{"formula": "Tl2CuF8", "sg": "C2/m, no. 12", "xc": "DFT-r2SCAN", "Cu spin moment magnitude (with SOC) [Bohr magnetons]": 0.76}
{"formula": "CaRh6SiSb3", "sg": "P-6m2", "xc": "DFT-r2SCAN", "unscreened Drude plasma frequency ħω_p [eV]": 3.06, "minimum unscreened plasma energy over polarizations [eV]": 2.94, "lowest volume plasmon energy Ep [eV]": 19.24, "αs (opaque sample) [%]": 47, "daylight transmittance of a 10 nm film [%]": 23, "width of the energy range where the principal components of Re ε differ in sign [eV]": 0.00}
{"formula": "Sc2W2Si2C", "sg": "C2/m, no. 12", "xc": "DFT-r2SCAN", "unscreened Drude plasma frequency ħω_p [eV]": 2.74, "minimum unscreened plasma energy over polarizations [eV]": 2.42, "lowest volume plasmon energy Ep [eV]": 19.63, "αs (opaque sample) [%]": 48, "daylight transmittance of a 10 nm film [%]": 23, "width of the energy range where the principal components of Re ε differ in sign [eV]": 0.00}
{"formula": "Sm2NiSnO6", "sg": "P21/c, no. 14", "xc": "r2SCAN+U", "distance between the nearest tin and oxygen atoms [Å]": 2.06, "distance between the nearest nickel and oxygen atoms [Å]": 2.09, "distance between the nearest samarium and oxygen atoms [Å]": 2.30}
{"formula": "Sr3Ag2Ge4", "sg": "C2/m", "xc": "DFT-r2SCAN", "reflectance at a wavelength of 450 nm [%]": 44, "reflectance at a wavelength of 550 nm [%]": 41, "reflectance at a wavelength of 633 nm [%]": 40, "reflectance at a wavelength of 650 nm [%]": 40}
{"formula": "LaNi4Sn12", "sg": "Im-3, no. 204", "xc": "DFT-r2SCAN", "theoretical bandgap energy [eV]": 0.00}
{"formula": "Ta3WMo8", "sg": "Immm, no. 71", "xc": "DFT-r2SCAN", "D(EF) with spin-orbit interaction [per eV per atom]": 0.44}
{"formula": "K3ICl2", "sg": "P-3m1, no. 164", "xc": "r2SCAN+rVV10 shifted to the HSE06 gap", "refractive index for 589 nm light polarised normal to the c axis": 1.65, "refractive index along the c axis at 589 nm": 1.66}
{"formula": "SnGe2Te3", "sg": "Immm", "xc": "r2SCAN+rVV10", "CIELAB lightness L*": 90, "CIELAB a*": 1, "color parameter b*": -3, "chroma in the CIE L*a*b* colour space": 3}
{"formula": "iron disilicide", "sg": "Cmce, no. 64", "xc": "DFT-r2SCAN", "formation energy from the elements [eV/atom]": -0.28, "expt.": "formation enthalpy -19.4 kcal/mol (β-lebeauite, 298 K)"}
{"formula": "Na2Ca3Br8", "sg": "C2/m, no. 12", "xc": "r2SCAN+rVV10 shifted to the HSE06 gap", "direct optical absorption onset E_onset at 1 μm⁻¹ [eV]": 5.89, "theoretical absorption onset relative to the band gap [eV]": 0.11, "direct optical absorption onset E_onset at 10 μm⁻¹ [eV]": 6.21, "coefficient of direct absorption for 589 nm light [per μm]": 0.00, "theoretical maximum power conversion efficiency of a 0.5 μm thick solar cell from direct absorption [%]": 0.0}
{"formula": "Nb6C5", "sg": "P3112", "xc": "DFT-r2SCAN", "formation energy from the elements [eV/atom]": -0.70}
{"formula": "EuTa2N4", "sg": "Cmcm, no. 63", "xc": "DFT-r2SCAN", "D(EF) with spin-orbit interaction [per eV per atom]": 0.61}
{"formula": "RbLiUS3", "sg": "Cmcm, no. 63", "xc": "r2SCAN+rVV10", "S 3p-band center vs. VBM (occupied states) [eV]": -2.68}
{"formula": "Zr2Ru3Sb2", "sg": "R3m, no. 160", "xc": "DFT-r2SCAN", "energy spacing of the two uppermost valence bands [eV]": 0.00}
{"formula": "TlMnP3O9", "sg": "Pnma", "xc": "r2SCAN+U", "largest spin magnetic moment in an atom-centered sphere [Bohr magnetons]": 4.26, "avg. spin splitting (VBM − 1 eV to VBM) [eV]": 0.001, "average spin splitting in the lowest 1 eV of unoccupied states [eV]": 0.005, "ΔE (lowest non-altermagnetic order minus lowest altermagnetic order) [meV per magnetic atom]": 0.0}
{"formula": "K3TlCe2Se6", "sg": "C2/m, no. 12", "xc": "r2SCAN+rVV10", "distance between the nearest cerium and selenium atoms [Å]": 2.87, "distance between the nearest potassium and selenium atoms [Å]": 3.15, "distance between the nearest thallium and selenium atoms [Å]": 3.18}
{"formula": "RbMnUS3", "sg": "Cmcm", "xc": "r2SCAN+rVV10", "Mn local moment [Bohr magnetons]": 3.84, "U local moment [Bohr magnetons]": -2.22}
{"formula": "ZrSnS2", "sg": "R-3m, no. 166", "xc": "DFT-r2SCAN", "Fermi-level DOS projected onto Zr 4d orbitals (per eV per Zr atom)": 1.05, "Fermi-level DOS projected onto Sn 5s orbitals (per eV per Sn atom)": 0.070, "Fermi-level DOS projected onto Sn 5p orbitals (per eV per Sn atom)": 0.54, "Fermi-level DOS projected onto S 3p orbitals (per eV per S atom)": 0.11}
{"formula": "Sc3C2", "sg": "R-3c, no. 167", "xc": "DFT-r2SCAN", "elastic tensor component C11 [GPa]": 212, "elastic tensor component C12 [GPa]": 98.7, "elastic tensor component C13 [GPa]": 81.5, "elastic tensor component C33 [GPa]": 232, "elastic tensor component C44 [GPa]": 70.2, "elastic tensor component C14 [GPa]": 0.2}
{"formula": "Nd2W2O7(TeO3)2", "sg": "P-1, no. 2", "xc": "DFT-r2SCAN", "distance between the nearest tungsten and oxygen atoms [Å]": 1.75, "distance between the nearest tellurium and oxygen atoms [Å]": 1.85, "distance between the nearest neodymium and oxygen atoms [Å]": 2.36}
{"formula": "C12H17N3O2", "sg": "P-1, no. 2", "xc": "r2SCAN+rVV10 shifted to the HSE06 gap", "direct optical absorption onset E_onset at 1 μm⁻¹ [eV]": 3.72, "theoretical absorption onset relative to the band gap [eV]": 0.03, "direct optical absorption onset E_onset at 10 μm⁻¹ [eV]": 3.77, "coefficient of direct absorption for 589 nm light [per μm]": 0.00, "theoretical maximum power conversion efficiency of a 0.5 μm thick solar cell from direct absorption [%]": 0.5}
{"formula": "HfZrTiNi2Pd2As4", "sg": "Pm, no. 6", "xc": "DFT-r2SCAN", "Fermi-level DOS projected onto Hf 5d orbitals (per eV per Hf atom)": 0.23, "Fermi-level DOS projected onto Zr 4d orbitals (per eV per Zr atom)": 0.23, "Fermi-level DOS projected onto Ti 3d orbitals (per eV per Ti atom)": 0.56, "Fermi-level DOS projected onto Ni 3d orbitals (per eV per Ni atom)": 0.21, "Fermi-level DOS projected onto Pd 4d orbitals (per eV per Pd atom)": 0.078, "Fermi-level DOS projected onto As 4s orbitals (per eV per As atom)": 0.006}
{"formula": "TiTa2V2B6", "sg": "Cmmm", "xc": "DFT-r2SCAN", "elastic tensor component C44 [GPa]": 239, "elastic tensor component C55 [GPa]": 274, "elastic tensor component C66 [GPa]": 230}